{"compound": "ordered ZnS0.5Se0.5(010) slab", "space_group": "Cm, No. 8", "system": "9.7 Å thick layer", "method": "DFT-PBE", "EA [eV]": 3.24}
{"compound": "Zr2InC MAX phase", "space_group": "P63/mmc", "method": "DFT-PBEsol", "formation energy per atom [eV per atom]": -0.79}
{"compound": "FeNi", "space_group": "R-3m", "system": "(11-20) surface, 5.0 Å film", "method": "DFT (LDA)", "work function Φ [eV]": 4.21}
{"compound": "ordered NiGe0.5Si0.5(110) slab", "space_group": "Pmm2, No. 25", "system": "6.9 Å thick layer", "method": "DFT-PBE", "surface energy per unit area [J/m^2]": 0.78}
{"compound": "Ru3Ga(0001) slab", "space_group": "P63/mmc, No. 194", "system": "4.3 Å thick layer", "method": "LDA (VWN)", "near-Fermi-level density of states (DOS, window half-width ≈ 0.2 eV) [states/eV per atom]": 1.162}
{"compound": "SrPbTe2(11-20) slab", "space_group": "R-3m, No. 166", "system": "9.4 Å thick layer", "method": "DFT-PBE", "ionisation energy [eV]": 4.65}
{"compound": "MgCd2TeS2", "space_group": "Cc", "method": "PET-MAD-S 1.6 (machine-learned potential)", "volume [Å³/atom]": 27.4}
{"compound": "rock-salt RbCl", "space_group": "Fm-3m", "system": "neutral Cl interstitial, 32-atom cell, Rb-rich", "method": "AM05", "remark": "doubtful: it includes the strain energy of another functional's geometry", "formation energy E_f [eV]": 5.81}